Calculated properties

Ca and Ti co-doped wurtzite AlN (16.7% and 16.7% of cation sites, respectively), (0001) film, equibiaxial strain -2%, one SQS realization (Al32Ca8Ti8N48), single polarization domain; r2SCAN meta-GGA (remark: not checked against measurements); piezoelectric modulus e33 1.04 C/m2; piezoelectric modulus e31 -0.71 C/m2; piezoelectric modulus e15 -0.41 C/m2; e31,f -1.14 C/m2
wurtzite GaN with Y on 25% of the cation sites, stress-free, one quasi-random Ga36Y12N48 cell, single domain; DFT-LDA (remark: not checked against measurements); piezoelectric modulus e33 1.76 C/m2; piezoelectric modulus e31 -0.69 C/m2; piezoelectric modulus e15 -0.37 C/m2; e31,f -1.55 C/m2
wurtzite Al0.67Sc0.33N with Be on 6.25% of the cation sites and compensating vacancies on 2.08% of the N sites, fully relaxed, single Al29Sc16Be3N47 SQS, single domain; HSE06 hybrid DFT (remark: not checked against measurements); piezoelectric modulus e33 2.52 C/m2; piezoelectric modulus e31 -0.67 C/m2; piezoelectric modulus e15 -0.27 C/m2; e31,f -2.21 C/m2
hexagonal wurtzite AlN with a cation-site Mg fraction of 2.08% and an anion-site O fraction of 2.08%, fully relaxed, single Al47MgN47O SQS, single domain; r2SCAN meta-GGA (remark: not checked against measurements); piezoelectric modulus e33 1.48 C/m2; piezoelectric modulus e31 -0.58 C/m2; piezoelectric modulus e15 -0.30 C/m2; e31,f -1.00 C/m2
Mg and Ti co-doped wurtzite GaN (8.33% and 8.33% of cation sites, respectively), (0001) film, equibiaxial strain -2%, one SQS realization (Ga40Mg4Ti4N48), single polarization domain; DFT (PBEsol) (remark: not checked against measurements); piezoelectric modulus e33 0.65 C/m2; piezoelectric modulus e31 -0.61 C/m2; piezoelectric modulus e15 -0.36 C/m2; e31,f -0.81 C/m2
Mg and Zr co-doped wurtzite AlN (16.7% and 16.7% of cation sites, respectively), (0001) film, equibiaxial strain -3%, one SQS realization (Al32Mg8Zr8N48), single polarization domain; DFT-LDA (remark: not checked against measurements); piezoelectric modulus e33 1.75 C/m2; piezoelectric modulus e31 -0.78 C/m2; piezoelectric modulus e15 -0.62 C/m2; e31,f -1.54 C/m2
Y,Ce-codoped polar orthorhombic (Pca2_1) Hf0.5Zr0.5O2 with Y on 6.25% and Ce on 3.12% of the cation sites and compensating vacancies on 1.56% of the O sites, σ = 0, Zr15Hf14Y2CeO63 SQS (one configuration), monodomain, direction 1 = longest axis, direction 3 = +P defined from the fluorite structure; r2SCAN+rVV10 (remark: not checked against measurements); piezoelectric modulus e33 -1.39 C/m2; piezoelectric modulus e31 -1.20 C/m2; piezoelectric modulus e32 -1.60 C/m2; piezoelectric modulus e15 -0.13 C/m2; piezoelectric modulus e24 0.65 C/m2
Li and Al co-doped wurtzite ZnO (25% and 25% of cation sites, respectively), fully relaxed, single Zn24Li12Al12O48 SQS, single domain; r2SCAN meta-GGA (remark: not checked against measurements); piezoelectric modulus e33 1.27 C/m2; piezoelectric modulus e31 -0.49 C/m2; piezoelectric modulus e15 -0.47 C/m2; e31,f -1.04 C/m2